Simulation summary

1. α-Al₂O₃ (#167), vacancy–Si defect pair (V(Al)–Si(Al)), charge +1, spin 3/2, about C3 symmetry, nucleus: Al with 6 O at 1.82 to 2.00 Å, 1.93 Å from the atom with the most spin, mean of 3 alike: r²SCAN on HSE06 geometries (remark: the ground state is unsure) quadrupole coupling eQVzz/h of ²⁷Al 3.43 MHz, net spin on the atom (in its Voronoi cell) -0.006 electrons
2. zincblende GaAs (#216), O at the As position (O(As)), charge state +1, free-carrier scattering neglected, defect concentration 1 × 10²⁰ cm⁻³: PBEsol (partly with r²SCAN force constants) + T-matrix and Boltzmann transport (remark: the same calculation in r2SCAN missed its lab check on dopants that give free carriers; the defect's scattering is probably a little low) reduction of the lattice thermal conductivity at 300 K 52 %, added thermal resistivity at 300 K 30 m K/kW
3. monoclinic ZrO₂, interstitial Au (Auᵢ): hybrid DFT (HSE06) (remark: this charge state isn't settled) distance from the Au atom to its nearest neighbour, O (charge -2) 2.25 Å, distance from the Au atom to its nearest neighbour, O (charge -3) 2.30 Å
4. La+P co-substituted HfO₂ with the tetragonal P42/nmc structure (cation-site fractions: 9.38% La, 9.38% P), relaxed lattice parameters and positions (zero stress), one Hf₂₆La₃P₃O₆₄ SQS, no configurational averaging: r²SCAN+rVV10 (remark: this method missed its lab check; the tetragonal cell is distorted, and is tetragonal only on average) mean static permittivity (at fixed strain) 30.2, lowest principal static permittivity (at fixed strain) 24.4, middle principal static permittivity (at fixed strain) 29.0, highest principal static permittivity (at fixed strain) 37.1
5. cluster of 5 Ir atoms on the clean rutile TiO₂(110) surface, lowest-energy structure found, unreacted with the surface: r²SCAN+rVV10 (remark: this method missed its lab check; depends on the slab's thickness) binding energy per atom against isolated adatoms (positive if bound) 2.32 eV, energy to detach one atom as an isolated adatom 2.92 eV, energy per atom relative to the bulk metal 2.59 eV, binding energy per atom against free atoms (positive if bound) 4.99 eV, energy to split into adsorbed clusters of 3 and 2 atoms 3.62 eV
6. the reaction C2H6* → C2H5* + H* on Al-terminated γ-TiAl(110): harmonic transition-state theory on r²SCAN+rVV10//rev-vdW-DF2 (remark: the same calculation in rev-vdW-DF2 missed its lab check on barriers; a lower minimum than the products' lies just after the saddle; the slab's lower magnetic state isn't used) log10 of the backward rate constant in s⁻¹ (300 °C, per site at unit coverages) 1.7
7. InGaZnO₄ (amorphous, bare surface), C atom (in C2H8NSi; bonded to 3 H and N; C-N 1.48 Å) of reacted SiH3(NMe2) (split into C2H8NSi (on O and Zn) and H (on Ga)), surface coverage 0.86 nm⁻²: PBEsol ΔSCF on r²SCAN+rVV10 geometries (remark: its lab check passed, but had no case like this; one small patch, and a learned potential made the glass; other products may be lower) core-level C 1s binding energy (from the vacuum level of the adsorbate-free surface, calibrated to one measured line) 291.93 eV
8. Mo(NH₂)I* → Mo(HI)(NH)* on the Mo/N-terminated β-Mo₂N(001) surface: optB88-vdW//rev-vdW-DF2 (remark: the same calculation in rev-vdW-DF2 missed its lab check; the program warned about an electronic state; a lower path, on which other bonds change too, may exist; the barrier may be too low, as DFT didn't follow the whole path) activation barrier from the adsorbed reactant 3.30 eV
9. amorphous multicomponent oxide with In, Ga and Zn cations in a mole ratio of 10:1:1, In atom (bonded to 5 O at 2.05 to 2.29 Å), quenched structure 1, no defects: DFT (r2SCAN) (remark: such values missed their lab check, which had only other elements; a learned potential made the glass) quadrupole coupling C_Q of ¹¹⁵In 193 MHz, field-gradient asymmetry η 0.39
10. the gas-phase dissociative electron attachment e⁻ + VBr3 → VBr2 + Br⁻: r²SCAN-D4//ωB97X-D3(BJ) (remark: not checked against measurements) thermochemical threshold energy at 0 K -0.18 eV
11. host Si-O bond close to the interface of an amorphous HfO₂ film on amorphous SiO₂, 1.3 Å into the amorphous SiO2 from interface 1, total charge 0, reaction: Si-O + H2O → Si-OH + H-O: RPBE (remark: one path at one site in one model; not checked against measurements) energy of the initial state relative to the neutral site alone and H2O in the gas 0.37 eV, energy of the transition state relative to the neutral site alone and H2O in the gas 4.01 eV, energy of the final state relative to the neutral site alone and H2O in the gas 2.86 eV
12. amorphous multicomponent oxide with In, Ga and Zn cations in a mole ratio of 3:1:2, O atom (neighbours Ga at 1.88 Å (which has 4 O), Zn at 1.90 Å (4 O), Zn at 1.95 Å (4 O), Zn at 2.10 Å (4 O)), pristine, quenched model 4, 1 eV broadening, energies calibrated against the measured ZnO peak: r²SCAN with a full core hole (remark: such values missed their lab check; a learned potential made the glass) onset of the O K-edge absorption (where the cross-section reaches 0.25 Mb) 532.70 eV, centroid of the O K-edge absorption (over 528 to 548 eV) 538.72 eV, peak energy of the O K-edge absorption (1st of 2 peaks) 537.4 eV, peak energy of the O K-edge absorption (2nd of 2 peaks) 544.7 eV
13. splitting of surface-bound HCl into chlorine and hydrogen adatoms on the (110) face of molybdenum precovered with 10.7 oxygen atoms per square nanometer, 1.12 nm² surface supercell: optB88-vdW//rev-vdW-DF2 (remark: not checked against measurements; an adsorbed state may be short-lived; the layer rearranges into a lower form than its reference; the layer has a lower arrangement that the search missed) reaction energy (each species adsorbed separately) -1.63 eV
14. gas-phase dissociative ionization e⁻ + ZnCl(OEt) → ZnCl⁺ + OEt + 2 e⁻: ωB97M-V//ωB97X-D3(BJ) (remark: not checked against measurements; a structure keeps a stray imaginary mode) thermochemical threshold energy at 0 K 12.33 eV
15. bare copper(111), reaction Hf(NMe2)4 → Hf(NMe2)3* + NMe2* (Hf(NMe2)4 = tetrakis(dimethylamido)hafnium) at a full inhibitor layer of 3-hexyne (bound by hexyne → C6H9* + ½ H2; 2.7 per nm²), less one molecule per cell,, 1.48 nm² supercell, gas pressure 10 Pa: transition-state theory on r²SCAN+rVV10 (remark: not checked against measurements; an unconfirmed saddle; the inhibitors move aside, over an unknown barrier; the product can fall back, so it assumes a further step that takes 1 s; with estimated vibrations) log10 of the net rate per site in s⁻¹, ignoring competing reactions (150 °C) -21.7, log10 of the net rate per site in s⁻¹, ignoring competing reactions (250 °C) -21.1, log10 of the net rate per site in s⁻¹, ignoring competing reactions (350 °C) -20.6
16. gaseous MgCl(NCO), name: chloro(isocyanato)magnesium: binary-encounter-Bethe (BEB) theory on Hartree-Fock orbitals with an ωB97M-V threshold (remark: not checked against measurements) peak total electron-impact ionization cross section 9.70 Å², electron energy at the peak of the ionization cross section 76 eV
17. an α-In2Se3-type monolayer of In2S3, in a form with sixfold metals and the middle anion moved along a lattice vector, on its own relaxed lattice: DFT (PBEsol) (remark: not checked against measurements) energy relative to the polar form -54.96 meV per 5-atom cell
18. Cu4 Sn4 Y3 (#71), relaxed using the r2SCAN functional, a the shortest axis and c the longest: PBEsol + Boltzmann transport with a constant relaxation time (remark: the same calculation in r2SCAN missed its lab check on Hall coefficients for a constant mean free path; so anisotropic that a polycrystal's value can lie far from the mean) ordinary weak-field Hall coefficient at 295 K (negative if electron-like) (field along a) 7.17 ×10⁻¹⁰ m³/C, ordinary weak-field Hall coefficient at 295 K (negative if electron-like) (field along b) -0.232 ×10⁻¹⁰ m³/C, ordinary weak-field Hall coefficient at 295 K (negative if electron-like) (field along c) 12.2 ×10⁻¹⁰ m³/C, ordinary weak-field Hall coefficient at 295 K (negative if electron-like) (averaged over directions) 6.40 ×10⁻¹⁰ m³/C
19. polar orthorhombic (Pca21) Hf0.5Zr0.5O2 with Al on 12.5% of the cation sites and compensating vacancies on 3.12% of the O sites, (001) film at 0% biaxial strain, one quasi-random Hf14Zr14Al4O62 cell, single domain, axis 1 the long one and 3 along the polarization as counted from fluorite: r²SCAN+rVV10 (remark: not checked against measurements; a more distorted form of the stress-free polar phase is lower; linear only in small strains) elastic constant C11 311 GPa, elastic constant C22 362 GPa, elastic constant C33 342 GPa, elastic constant C23 106 GPa, elastic constant C13 95 GPa, elastic constant C12 125 GPa
20. amorphous ternary oxide containing indium and gallium in a mole ratio of 3 to 1, O atom (neighbours Ga at 1.98 Å (which has 4 O), In at 2.18 Å (5 O), In at 2.27 Å (4 O), In at 2.53 Å (6 O); 2.58 Å from the defect) at an O vacancy holding one H (charge +1; as H on metal; the missing O was bonded to 1 In and 2 Ga; nearest metals Ga at 2.1 Å, In at 2.3 Å, Ga at 2.7 Å, Ga at 3.3 Å and In at 3.5 Å): r²SCAN ΔSCF (remark: not checked against measurements; a learned potential made the glass; without the cell's charged background, about 0.2 eV higher per unit of positive charge) core-level O 1s binding-energy shift (relative to its element's mean in the defect-free film) -0.18 eV
21. a free-standing (111) film of 5 cation layers cut from non-polar orthorhombic (Pbcn) HfO2, indexed on a 4.9 × 5.7 × 5.2 Å cell, with 4 H2O taken up on each face per 48 Å² cell: PBEsol on r²SCAN+rVV10 geometries (remark: not checked against measurements; some molecules are loosely bound and turn easily; sensitive to the arrangement of H) magnitude of the difference between its faces' vacuum levels 0.43 eV
22. gaseous triisopropylaluminium (Al(iPr)3), C atom (bonded to 3 H and C; one of 6 alike), gas phase, single molecule: r²SCAN on r²SCAN+rVV10 geometries Bader charge of C (ground state) 0.01 e, Bader charge of C (with the core hole, counting its charge) -1.10 e, range of the initial-state C 1s shifts over the like atoms (highest less lowest) 0.21 eV
23. the reaction Ru(CH3CH(CH2)CH3)Cl(CO)3* → Ru(CH3C(CH2)CH3)Cl(CO)3* + H* on Al-terminated RuAl(100): r²SCAN+rVV10//rev-vdW-DF2 (remark: the same calculation in rev-vdW-DF2 missed its lab check; the barrier may be too low, as DFT didn't follow the whole path; a much lower path may exist; no saddle was found on the path) energy of the proposed path's top above the adsorbed reactant 1.32 eV
24. cubic Y₂O₃ (#206), Sn at the Y position (Sn(Y)), lowest-energy structure taken separately for each charge: hybrid DFT (HSE06) (remark: not checked against measurements) transition level above valence band (+1/-1) 4.04 eV, pressure coefficient of the transition level's height above the valence band (+1/-1) 50 meV/GPa, pressure coefficient of the transition level's depth below the conduction band (+1/-1) -21 meV/GPa